Simulation summary

Within DFT (r2SCAN), an O atom (bonded to 1 In, 1 Ga and 1 Zn at 1.84 to 2.10 Å) in amorphous phase of InGaZnO4 (3 K/ps quench) (pristine, quenched model 1) (remark: such values missed their lab check; a learned potential made the glass; the sign means little, as η is near 1) is found to have a nuclear quadrupole coupling constant C_Q of ¹⁷O of -3.87 MHz and a η_Q of 0.92.